amorphous SiO2 surface with an OH density of 4.1 nm⁻², WF6 adsorbed on a full inhibitor layer of acetic acid (bound by AcOH + OH* → C2H3O2* + H2O; 3.4 per nm²), surface cell area 1.45 nm², p = 10 Pa | transition-state theory on ωB97M-V//r2SCAN+rVV10 (remark: not checked against measurements; one patch of a glass that a learned potential made; the slab has a lower form; with estimated vibrations) | log10 of the equilibrium fractional coverage by the intact molecule at 400 °C, ignoring reactions: -9.3
clean W(110), tetrakis(ethylmethylamido)hafnium adsorbed on a full inhibitor layer of bis(dimethylamino)dimethylsilane (bound by SiMe2(NMe2)2 → SiC4H12N* + C2H6N*; 1.3 per nm²), less one molecule per cell,, surface cell area 1.48 nm², p = 10 Pa | transition-state theory on optB88-vdW//r2SCAN+rVV10 (remark: not checked against measurements; with estimated vibrations) | log10 of the equilibrium fractional coverage by the intact molecule at 250 °C, ignoring reactions: -1.3
amorphous Si3N4 with 4.3 NH2 and 4.3 NH per nm², tris(dimethylamino)(methyl)silane adsorbed, 1.16 nm² cell, gas at 10 Pa | transition-state theory on ωB97M-V//r2SCAN+rVV10 (remark: not checked against measurements; one patch of a glass that a learned potential made; the slab has a lower form) | log10 of the equilibrium fractional coverage by the intact molecule at 250 °C, ignoring reactions: -6.8